DFT results

When melt-quenched amorphous Al2O3-HfO2 (molar ratio 57.5:42.5) is calculated with DFT (r2SCAN) (remark: a learned potential made the glass), the static dielectric constant ε0 is 11.0.
When amorphous Zr55Hf21Ba17Sc7 oxide is calculated with DFT (r2SCAN) (remark: a learned potential made the glass), the static dielectric constant ε0 is 19.4.